Simulation summary

- Ta3GaC(1 3 0) surface (Cmcm, no. 63): r2SCAN (remark: on (130), with the saddle 0.45 eV below the gas) activation barrier E_a for dissociative adsorption of H2O(g) calculated with the r2SCAN functional 0.00 eV
- α-silver metavanadate (C2/c, no. 15), no spin: r2SCAN ρ 4.76 g/cm³, cohesive energy 5.06 eV/atom; vs experiment: AgVO3 (orthorhombic): density = 5200 kg/m³, or 5.2 g/cm³
- HfCu4Au (F-43m): r2SCAN volume 13.6 Å³ per atom
- FeVMoO7 (P-1, no. 2): r2SCAN+U theoretical band gap 2.71 eV
- Y2CuAg (P4/mmm, no. 123): r2SCAN theoretical band gap 0.00 eV
- La2Te4O11 (C2/c): r2SCAN bulk elastic modulus 49 GPa
- CaMn16Cr7O32 (P1, no. 1): HSE06 (remark: the magnetic order is undecided) net magnetic moment μ 0.07 Bohr magnetons per atom
- Cu2MgSn3S8 (R-3m, no. 166): r2SCAN+rVV10 area-averaged γ of the equilibrium crystal shape (ECS) 0.66 J/m², particle flatness (Wulff model) 1.12, elongation of the equilibrium crystal shape 1, equilibrium morphology sphericity 0.95, formation energy ΔE_f for a 5 nm crystallite -0.578 eV/atom
- calcium manganite (Pnma, no. 62): r2SCAN elongation of the equilibrium crystal shape 1.004, area-averaged γ of the equilibrium crystal shape (ECS) 1.36 J/m², formation energy ΔE_f for a 5 nm crystallite -2.509 eV/atom
- PtGaSn(1 1 1) surface (F-43m, no. 216): r2SCAN r2SCAN-calculated energy of nondissociative adsorption of H2O -0.45 eV
- Ra3Sb4(1 0 0) surface (Fdd2, no. 43): r2SCAN+rVV10 ionization potential (IP) 3.18 eV
- Y7InCr8Te8O48 (P-1, no. 2): r2SCAN+U ΔH_f -2.33 eV/atom
- ZrPt8 (I4/mmm), (411) surface: r2SCAN workfunction 5.16 eV
- Hg3SeS2 (Cc, no. 9): r2SCAN bulk elastic modulus 55 GPa
- Sc4Ni3Si(0 0 1) surface (Pmm2, no. 25), no spin: r2SCAN surface energy per unit area 1.09 J/m²
- MgCd2O3 (Cmc21): r2SCAN ρ 5.66 g/cm³, energy relative to competing phases 85 meV atom⁻¹, cohesive energy 3.80 eV/atom
- Ca3V4O13 (C2/c, no. 15), no spin: r2SCAN ΔH_f -2.89 eV/atom
- barium orthovanadate (R-3m, no. 166), O-site vacancy: the study of a defect in DD-RSH-CAM (on r2SCAN+rVV10's structures) deepest defect level from the nearest band edge (DD-RSH-CAM) 3.40 eV, donor ionization energy of the anion vacancy relative to the conduction band edge from DD-RSH-CAM 2.43 eV
- Sr3Ta2O8 (C2/c, no. 15): an optimally tuned hybrid (PBE-based) optimally tuned short-range exact-exchange fraction 26.4 %, Wannier function spread (tuning orbital) 1.19 Å²
- MgGa2SiAs4 (I-42m, no. 121): an optimally tuned hybrid (PBE-based) optimally tuned short-range exact-exchange fraction 27.6 %, Wannier function spread (tuning orbital) 3.13 Å²
- indium bismuthide (P4/nmm, no. 129), scheme: MBD-FI, parts: layers: HSE06+TS (on r2SCAN+rVV10's structures) exfoliation energy from HSE06 with the Tkatchenko–Scheffler correction 43.0 meV/Å²
- Tb2PtAl4Si2 (I4/mmm), (103) surface: r2SCAN surface energy per unit area 1.43 J/m²
- Cu15Al4Ge(1 1 2) surface (P4/mmm, no. 123): r2SCAN surface energy per unit area 1.62 J/m²
- SrPtTeO6 (P312): G0W0@r2SCAN (with r2SCAN's spin-orbit coupling added) theoretical E_g^dir (G0W0+SOC) 4.51 eV, theoretical offset of the smallest direct gap above the band gap in G0W0 with SOC 0.04 eV